1. CoW2 in #140: r²SCAN Fermi-level density of states g(E_F) in the presence of SOC 0.86 per eV per atom, cohesive energy per atom with spin-orbit coupling (SOC) 6.49 eV per atom
2. Au2Mg2SrZn2 in #166: r²SCAN Fermi-level density of states g(E_F) in the presence of SOC 0.47 per eV per atom
3. Al6AuPd5 in #65: r²SCAN Fermi-level density of states g(E_F) in the presence of SOC 0.27 per eV per atom
4. Au7GaZn3 in #12: r²SCAN Fermi-level density of states g(E_F) in the presence of SOC 0.27 per eV per atom
5. BiPPt4 in #12: r²SCAN Fermi-level density of states g(E_F) in the presence of SOC 0.39 per eV per atom
6. Ta5Zn in #65: r²SCAN Fermi-level density of states g(E_F) in the presence of SOC 1.00 per eV per atom, cohesive energy per atom with spin-orbit coupling (SOC) 6.47 eV per atom
7. RhIrBi6 in P-1: r2SCAN+rVV10 Fermi-level density of states g(E_F) in the presence of SOC 0.46 per eV per atom
8. LiMgSn2Sr in #119: r²SCAN Fermi-level density of states g(E_F) in the presence of SOC 0.24 per eV per atom
9. Ag3Ca2Sn4 in #69: r²SCAN Fermi-level density of states g(E_F) in the presence of SOC 0.39 per eV per atom
10. ordered Sn0.2Ge0.8Te in #71: r2SCAN+rVV10 Fermi-level density of states g(E_F) in the presence of SOC 0.005 per eV per atom
11. Hf2PdSi2 in #71: r²SCAN Fermi-level density of states g(E_F) in the presence of SOC 0.47 per eV per atom
12. AuLa3Zn in #63: r²SCAN Fermi-level density of states g(E_F) in the presence of SOC 0.74 per eV per atom